Simulation summary

[LAK with a full core hole on r2SCAN geometries] amorphous Ga2O3, O atom (neighbours Ga at 1.86 Å (which has 5 O), Ga at 1.92 Å (6 O), Ga at 1.95 Å (5 O)), defect-free, quenched sample 7, 1 eV broadening, energy scale calibrated to ZnO's measured peak (remark: such values missed their lab check; a learned potential made the glass): O K-edge absorption onset at a cross section of 0.25 Mb = 532.46 eV, spectral centroid Ec of the oxygen K-edge absorption in the range 528 to 548 eV = 539.32 eV, O K-edge XAS peak position (1st of 3 peaks) = 534.4 eV, hν at the 2nd of 3 O K-edge absorption maxima = 539.3 eV, O K-edge photoabsorption peak location (no. 3 of 3) = 542.8 eV
[r2SCAN with half a core hole] amorphous Ga-Zn-O with Ga:Zn = 1:1, O atom (neighbours Ga at 1.90 Å (which has 4 O), Zn at 2.01 Å (4 O), Zn at 2.07 Å (4 O), Ga at 2.11 Å (5 O)), quenched sample no. 2, free of defects, convolved with a 1 eV broadening function, energies calibrated on the observed peak of ZnO (remark: such values missed their lab check; a learned potential made the glass): O K-edge absorption onset at a cross section of 0.25 Mb = 532.60 eV, spectral centroid Ec of the oxygen K-edge absorption in the range 528 to 548 eV = 538.91 eV, O K-edge XAS peak position (1st of 2 peaks) = 534.8 eV, hν at the 2nd of 2 O K-edge absorption maxima = 537.6 eV
[LAK with a full core hole on r2SCAN geometries] amorphous In-Ga-Zn-O (In:Ga:Zn = 2:2:1), O atom (neighbours Ga at 1.95 Å (which has 5 O), Ga at 2.01 Å (5 O), In at 2.18 Å (6 O), In at 2.42 Å (5 O)), quenched sample no. 5, free of defects, convolved with a 1 eV broadening function, energies calibrated on the observed peak of ZnO (remark: such values missed their lab check; a learned potential made the glass): O K-edge absorption onset at a cross section of 0.25 Mb = 532.07 eV, spectral centroid Ec of the oxygen K-edge absorption in the range 528 to 548 eV = 538.42 eV, O K-edge XAS peak position (1st of 2 peaks) = 533.8 eV, hν at the 2nd of 2 O K-edge absorption maxima = 539.3 eV
[r2SCAN with a full core hole] amorphous In-Ga-O with In:Ga = 1:2, O atom (neighbours In at 2.06 Å (which has 5 O), Ga at 2.06 Å (5 O), Ga at 2.07 Å (5 O), In at 2.23 Å (6 O)), quenched sample no. 5, free of defects, convolved with a 1 eV broadening function, energies calibrated on the observed peak of ZnO (remark: such values missed their lab check; a learned potential made the glass): O K-edge absorption onset at a cross section of 0.25 Mb = 532.01 eV, spectral centroid Ec of the oxygen K-edge absorption in the range 528 to 548 eV = 538.60 eV, O K-edge XAS peak position (1st of 3 peaks) = 533.6 eV, hν at the 2nd of 3 O K-edge absorption maxima = 539.3 eV, O K-edge photoabsorption peak location (no. 3 of 3) = 541.2 eV
[LAK with a full core hole on r2SCAN geometries] amorphous In-Ga-Zn-O (In:Ga:Zn = 2:3:1), O atom (neighbours Ga at 1.82 Å (which has 3 O), Zn at 1.97 Å (4 O), In at 2.26 Å (6 O); 1.74 Å from the defect) at an O vacancy (charge 0; the missing O was bonded to 1 In, 1 Ga and 1 Zn; nearest metals Ga at 1.4 Å, Zn at 2.0 Å, In at 2.0 Å, In at 3.3 Å and Zn at 3.4 Å), broadening = 1 eV, energy calibrated to expt. ZnO peak (remark: such values missed their lab check; a learned potential made the glass): O K-edge absorption onset at a cross section of 0.25 Mb = 531.36 eV, spectral centroid Ec of the oxygen K-edge absorption in the range 528 to 548 eV = 538.37 eV, O K-edge XAS peak position (1st of 4 peaks) = 532.6 eV, hν at the 2nd of 4 O K-edge absorption maxima = 534.8 eV, O K-edge photoabsorption peak location (no. 3 of 4) = 538.0 eV, O K-edge XANES peak energy (peak 4 of 4) = 541.0 eV
[LAK with a full core hole on r2SCAN geometries] amorphous In-Ga-Zn oxide (In:Ga:Zn = 10:1:1), O atom (of a hydroxyl; neighbours Zn at 2.00 Å (which has 5 O), In at 2.24 Å (6 O), In at 2.32 Å (6 O); H at 0.990 Å; 0.99 Å from the defect) at interstitial H (charge +1; as a hydroxyl; nearest metals Zn at 2.5 Å, In at 2.8 Å, In at 2.9 Å, In at 3.0 Å and In at 3.0 Å), 1 eV broadening, energy scale calibrated to ZnO's measured peak (remark: such values missed their lab check; a learned potential made the glass; the structure isn't a minimum in HSE06; includes a lasting rearrangement of the glass): O K-edge absorption onset at a cross section of 0.25 Mb = 533.40 eV, spectral centroid Ec of the oxygen K-edge absorption in the range 528 to 548 eV = 539.37 eV, O K-edge XAS peak position (1st of 2 peaks) = 536.3 eV, hν at the 2nd of 2 O K-edge absorption maxima = 539.2 eV
[r2SCAN with a full core hole] amorphous In-Ga-Zn-O (In:Ga:Zn = 3:2:1), O atom (neighbours Ga at 1.84 Å (which has 4 O), Ga at 1.88 Å (4 O), Zn at 2.00 Å (5 O)), quenched sample no. 8, free of defects, convolved with a 1 eV broadening function, energies calibrated on the observed peak of ZnO (remark: such values missed their lab check; a learned potential made the glass): O K-edge absorption onset at a cross section of 0.25 Mb = 532.65 eV, spectral centroid Ec of the oxygen K-edge absorption in the range 528 to 548 eV = 538.72 eV, O K-edge XAS peak position (1st of 3 peaks) = 534.6 eV, hν at the 2nd of 3 O K-edge absorption maxima = 537.7 eV, O K-edge photoabsorption peak location (no. 3 of 3) = 542.7 eV
[r2SCAN with half a core hole] amorphous In-Ga-Zn oxide (In:Ga:Zn = 1:1:2), O atom (of a hydroxyl; neighbours Zn at 2.09 Å (which has 4 O), In at 2.16 Å (6 O), In at 2.32 Å (5 O); H at 0.995 Å; 1.0 Å from the defect) at interstitial H (charge +1; as a hydroxyl; nearest metals Zn at 2.5 Å, Zn at 2.5 Å, In at 2.7 Å, In at 2.7 Å and In at 2.7 Å), 1 eV broadening, energy scale calibrated to ZnO's measured peak (remark: such values missed their lab check; a learned potential made the glass; includes a lasting rearrangement of the glass): O K-edge absorption onset at a cross section of 0.25 Mb = 533.20 eV, spectral centroid Ec of the oxygen K-edge absorption in the range 528 to 548 eV = 539.82 eV, O K-edge XAS peak position (only peak) = 540.3 eV
[r2SCAN with half a core hole] amorphous In-Ga-O with In:Ga = 1:5, O atom (neighbours Ga at 1.86 Å (which has 4 O), Ga at 1.88 Å (4 O), Ga at 1.96 Å (3 O); 2.9 Å from the defect) at an O vacancy (charge 0; the missing O was bonded to 3 Ga; nearest metals Ga at 1.4 Å, Ga at 1.5 Å, Ga at 2.3 Å, Ga at 2.7 Å and Ga at 3.4 Å), broadening = 1 eV, energy calibrated to expt. ZnO peak (remark: such values missed their lab check; a learned potential made the glass; includes a lasting rearrangement of the glass): O K-edge absorption onset at a cross section of 0.25 Mb = 533.06 eV, spectral centroid Ec of the oxygen K-edge absorption in the range 528 to 548 eV = 539.06 eV, O K-edge XAS peak position (1st of 3 peaks) = 535.6 eV, hν at the 2nd of 3 O K-edge absorption maxima = 537.4 eV, O K-edge photoabsorption peak location (no. 3 of 3) = 545.7 eV
[r2SCAN with a full core hole] amorphous Ga-Zn-O with Ga:Zn = 1:2, O atom (neighbours Ga at 1.89 Å (which has 3 O), Ga at 1.89 Å (5 O), Zn at 1.96 Å (4 O); 3.18 Å from the defect) at an O vacancy (charge 0; the missing O was bonded to 2 Ga and 1 Zn; nearest metals Zn at 1.5 Å, Ga at 1.9 Å, Ga at 2.4 Å, Ga at 2.9 Å and Zn at 3.2 Å), broadening = 1 eV, energy calibrated to expt. ZnO peak (remark: such values missed their lab check; a learned potential made the glass; includes a lasting rearrangement of the glass): O K-edge absorption onset at a cross section of 0.25 Mb = 532.14 eV, spectral centroid Ec of the oxygen K-edge absorption in the range 528 to 548 eV = 538.70 eV, O K-edge XAS peak position (1st of 3 peaks) = 534.7 eV, hν at the 2nd of 3 O K-edge absorption maxima = 537.0 eV, O K-edge photoabsorption peak location (no. 3 of 3) = 544.1 eV
[LAK with a full core hole on r2SCAN geometries] amorphous In-Ga oxide (In:Ga = 2:1), O atom (neighbours Ga at 1.90 Å (which has 5 O), In at 2.13 Å (5 O), In at 2.23 Å (6 O), In at 2.52 Å (7 O)), defect-free, quenched sample 7, 1 eV broadening, energy scale calibrated to ZnO's measured peak (remark: such values missed their lab check; a learned potential made the glass): O K-edge absorption onset at a cross section of 0.25 Mb = 531.60 eV, spectral centroid Ec of the oxygen K-edge absorption in the range 528 to 548 eV = 538.62 eV, O K-edge XAS peak position (1st of 3 peaks) = 533.2 eV, hν at the 2nd of 3 O K-edge absorption maxima = 538.0 eV, O K-edge photoabsorption peak location (no. 3 of 3) = 539.7 eV
[LAK with a full core hole on r2SCAN geometries] amorphous Ga-Zn oxide (Ga:Zn = 1:5), O atom (neighbours Ga at 1.95 Å (which has 4 O), Zn at 1.95 Å (4 O), Zn at 1.96 Å (4 O), Zn at 2.02 Å (4 O)), defect-free, quenched sample 3, 1 eV broadening, energy scale calibrated to ZnO's measured peak (remark: such values missed their lab check; a learned potential made the glass): O K-edge absorption onset at a cross section of 0.25 Mb = 532.51 eV, spectral centroid Ec of the oxygen K-edge absorption in the range 528 to 548 eV = 538.74 eV, O K-edge XAS peak position (1st of 3 peaks) = 534.9 eV, hν at the 2nd of 3 O K-edge absorption maxima = 537.1 eV, O K-edge photoabsorption peak location (no. 3 of 3) = 543.0 eV
[r2SCAN with a full core hole] InGaZnO₄ in a low-density amorphous state at 4.75 g/cm³, O atom (neighbours Ga at 1.87 Å (which has 4 O), In at 2.09 Å (6 O), In at 2.12 Å (5 O)), quenched sample no. 5, free of defects, convolved with a 1 eV broadening function, energies calibrated on the observed peak of ZnO (remark: such values missed their lab check; a learned potential made the glass): O K-edge absorption onset at a cross section of 0.25 Mb = 531.57 eV, spectral centroid Ec of the oxygen K-edge absorption in the range 528 to 548 eV = 538.48 eV, O K-edge XAS peak position (1st of 3 peaks) = 533.2 eV, hν at the 2nd of 3 O K-edge absorption maxima = 536.2 eV, O K-edge photoabsorption peak location (no. 3 of 3) = 538.1 eV
[r2SCAN with a full core hole] amorphous In-Ga-Zn-O (In:Ga:Zn = 1:3:6), O atom (neighbours Ga at 1.89 Å (which has 4 O), Zn at 2.00 Å (4 O), In at 2.15 Å (5 O), Zn at 2.16 Å (3 O); 2.4 Å from the defect) at an O vacancy (charge 0; the missing O was bonded to 1 Ga and 3 Zn; nearest metals Zn at 1.5 Å, Ga at 2.2 Å, Zn at 2.4 Å, Zn at 2.6 Å and Ga at 3.1 Å), broadening = 1 eV, energy calibrated to expt. ZnO peak (remark: such values missed their lab check; a learned potential made the glass; it may ionize in a larger cell): O K-edge absorption onset at a cross section of 0.25 Mb = 531.50 eV, spectral centroid Ec of the oxygen K-edge absorption in the range 528 to 548 eV = 538.51 eV, O K-edge XAS peak position (1st of 2 peaks) = 534.2 eV, hν at the 2nd of 2 O K-edge absorption maxima = 542.3 eV
[LAK with a full core hole on r2SCAN geometries] amorphous In-Ga-Zn-O (In:Ga:Zn = 2:1:2), O atom (neighbours Ga at 1.86 Å (which has 5 O), Zn at 1.89 Å (5 O), Zn at 1.90 Å (4 O); 3.94 Å from the defect) at an O vacancy (charge +2; the missing O was bonded to 3 In and 1 Zn; nearest metals Zn at 2.0 Å, In at 2.2 Å, In at 2.6 Å, Zn at 2.8 Å and In at 3.2 Å), broadening = 1 eV, energy calibrated to expt. ZnO peak (remark: such values missed their lab check; a learned potential made the glass): O K-edge absorption onset at a cross section of 0.25 Mb = 532.11 eV, spectral centroid Ec of the oxygen K-edge absorption in the range 528 to 548 eV = 538.97 eV, O K-edge XAS peak position (1st of 6 peaks) = 534.4 eV, hν at the 2nd of 6 O K-edge absorption maxima = 536.3 eV, O K-edge photoabsorption peak location (no. 3 of 6) = 538.9 eV, O K-edge XANES peak energy (peak 4 of 6) = 541.4 eV
[r2SCAN with a full core hole] amorphous In-Ga-Zn oxide (In:Ga:Zn = 5:1:6), mean spectrum of 8 random O atoms, defect-free, quenched sample 5, 1 eV broadening, energy scale calibrated to ZnO's measured peak (remark: such values missed their lab check; a learned potential made the glass): O K-edge absorption onset at a cross section of 0.25 Mb = 531.51 eV, spectral centroid Ec of the oxygen K-edge absorption in the range 528 to 548 eV = 538.42 eV, O K-edge XAS peak position (1st of 2 peaks) = 533.9 eV, hν at the 2nd of 2 O K-edge absorption maxima = 537.9 eV
[r2SCAN with half a core hole] amorphous In-Ga-Zn-O (In:Ga:Zn = 1:3:2), O atom (neighbours Ga at 1.80 Å (which has 4 O), Zn at 1.87 Å (4 O), Zn at 1.99 Å (3 O)), quenched sample no. 8, free of defects, convolved with a 1 eV broadening function, energies calibrated on the observed peak of ZnO (remark: such values missed their lab check; a learned potential made the glass): O K-edge absorption onset at a cross section of 0.25 Mb = 532.48 eV, spectral centroid Ec of the oxygen K-edge absorption in the range 528 to 548 eV = 539.07 eV, O K-edge XAS peak position (1st of 3 peaks) = 535.1 eV, hν at the 2nd of 3 O K-edge absorption maxima = 537.2 eV, O K-edge photoabsorption peak location (no. 3 of 3) = 544.6 eV
[r2SCAN with a full core hole] amorphous In-Ga-Zn oxide (In:Ga:Zn = 1:4:1), O atom (neighbours Ga at 1.85 Å (which has 5 O), Ga at 1.86 Å (4 O), Zn at 2.05 Å (5 O), Ga at 2.07 Å (6 O)), defect-free, quenched sample 7, 1 eV broadening, energy scale calibrated to ZnO's measured peak (remark: such values missed their lab check; a learned potential made the glass): O K-edge absorption onset at a cross section of 0.25 Mb = 533.34 eV, spectral centroid Ec of the oxygen K-edge absorption in the range 528 to 548 eV = 539.47 eV, O K-edge XAS peak position (1st of 4 peaks) = 535.0 eV, hν at the 2nd of 4 O K-edge absorption maxima = 541.5 eV, O K-edge photoabsorption peak location (no. 3 of 4) = 543.7 eV, O K-edge XANES peak energy (peak 4 of 4) = 547.3 eV
[LAK with a full core hole on r2SCAN geometries] amorphous Ga-Zn-O with Ga:Zn = 2:1, O atom (of a hydroxyl; neighbours Ga at 1.92 Å (which has 4 O), Zn at 2.01 Å (4 O), Zn at 2.18 Å (4 O); H at 0.985 Å; 0.98 Å from the defect) at interstitial H (charge +1; as a hydroxyl; nearest metals Ga at 2.4 Å, Zn at 2.5 Å, Ga at 2.7 Å, Ga at 2.8 Å and Zn at 2.8 Å), broadening = 1 eV, energy calibrated to expt. ZnO peak (remark: such values missed their lab check; a learned potential made the glass): O K-edge absorption onset at a cross section of 0.25 Mb = 534.44 eV, spectral centroid Ec of the oxygen K-edge absorption in the range 528 to 548 eV = 539.74 eV, O K-edge XAS peak position (1st of 2 peaks) = 537.8 eV, hν at the 2nd of 2 O K-edge absorption maxima = 541.1 eV
[r2SCAN with a full core hole] amorphous In-Ga-Zn-O (In:Ga:Zn = 2:1:3), O atom (neighbours Zn at 1.96 Å (which has 4 O), Zn at 1.98 Å (4 O), In at 2.08 Å (5 O), In at 2.51 Å (6 O)), quenched sample no. 2, free of defects, convolved with a 1 eV broadening function, energies calibrated on the observed peak of ZnO (remark: such values missed their lab check; a learned potential made the glass): O K-edge absorption onset at a cross section of 0.25 Mb = 531.46 eV, spectral centroid Ec of the oxygen K-edge absorption in the range 528 to 548 eV = 538.32 eV, O K-edge XAS peak position (1st of 3 peaks) = 533.3 eV, hν at the 2nd of 3 O K-edge absorption maxima = 538.5 eV, O K-edge photoabsorption peak location (no. 3 of 3) = 546.5 eV
[r2SCAN with a full core hole] amorphous In-Ga-Zn-O (In:Ga:Zn = 4:1:1), O atom (neighbours In at 2.13 Å (which has 6 O), In at 2.27 Å (6 O), In at 2.28 Å (6 O), In at 2.35 Å (6 O)), quenched sample no. 5, free of defects, convolved with a 1 eV broadening function, energies calibrated on the observed peak of ZnO (remark: such values missed their lab check; a learned potential made the glass): O K-edge absorption onset at a cross section of 0.25 Mb = 531.31 eV, spectral centroid Ec of the oxygen K-edge absorption in the range 528 to 548 eV = 537.86 eV, O K-edge XAS peak position (1st of 2 peaks) = 532.9 eV, hν at the 2nd of 2 O K-edge absorption maxima = 539.2 eV
[r2SCAN with half a core hole] amorphous In-Ga-O with In:Ga = 1:1, O atom (neighbours Ga at 1.94 Å (which has 5 O), Ga at 2.09 Å (6 O), In at 2.22 Å (5 O), In at 2.24 Å (6 O)), quenched sample no. 5, free of defects, convolved with a 1 eV broadening function, energies calibrated on the observed peak of ZnO (remark: such values missed their lab check; a learned potential made the glass): O K-edge absorption onset at a cross section of 0.25 Mb = 532.15 eV, spectral centroid Ec of the oxygen K-edge absorption in the range 528 to 548 eV = 538.79 eV, O K-edge XAS peak position (only peak) = 535.8 eV
[LAK with a full core hole on r2SCAN geometries] amorphous In-Zn-O with In:Zn = 1:5, O atom (neighbours Zn at 2.01 Å (which has 4 O), Zn at 2.02 Å (4 O), In at 2.07 Å (4 O), Zn at 2.13 Å (5 O); 2.55 Å from the defect) at an O vacancy (charge 0; the missing O was bonded to 3 In and 2 Zn; nearest metals In at 1.5 Å, Zn at 2.2 Å, Zn at 2.3 Å, In at 2.6 Å and In at 2.6 Å), broadening = 1 eV, energy calibrated to expt. ZnO peak (remark: such values missed their lab check; a learned potential made the glass): O K-edge absorption onset at a cross section of 0.25 Mb = 531.17 eV, spectral centroid Ec of the oxygen K-edge absorption in the range 528 to 548 eV = 538.09 eV, O K-edge XAS peak position (1st of 3 peaks) = 535.0 eV, hν at the 2nd of 3 O K-edge absorption maxima = 536.8 eV, O K-edge photoabsorption peak location (no. 3 of 3) = 539.6 eV
[r2SCAN with half a core hole] amorphous In-Ga-O with In:Ga = 3:1, O atom (neighbours Ga at 1.86 Å (which has 4 O), In at 2.14 Å (6 O), In at 2.32 Å (6 O), In at 2.39 Å (6 O)), quenched sample no. 7, free of defects, convolved with a 1 eV broadening function, energies calibrated on the observed peak of ZnO (remark: such values missed their lab check; a learned potential made the glass): O K-edge absorption onset at a cross section of 0.25 Mb = 532.21 eV, spectral centroid Ec of the oxygen K-edge absorption in the range 528 to 548 eV = 538.49 eV, O K-edge XAS peak position (1st of 2 peaks) = 534.4 eV, hν at the 2nd of 2 O K-edge absorption maxima = 538.7 eV